Q: What does r2SCAN+rVV10 give for InAlSnO5 in C2/m?
A: The density is 5.17 g/cm³, the energy above competing phases is 88 meV/atom and the cohesive energy is 5.31 eV/atom.

Task: estimate the r2SCAN+rVV10 result for Pt4CuSb3 in Pbam.
Answer: density 13.73 g/cm³, energy above competing phases 207 meV/atom, cohesive energy 4.79 eV/atom and states at Fermi level 0.48 per eV per atom

Q: What does r2SCAN+U give for BaCo2GeO6 in C2/c?
A: The density is 5.42 g/cm³ and the energy above competing phases is -10 meV/atom.

Task: estimate the r²SCAN result for LaNiMn2N3 in Cmcm.
Answer: density 6.89 g/cm³, energy above competing phases 63 meV/atom, cohesive energy 4.96 eV/atom and states at Fermi level 0.18 per eV per atom